First-principles data

La4O4(SO4)S [C2] by r²SCAN → net spin moment 0.00 Bohr magnetons per atom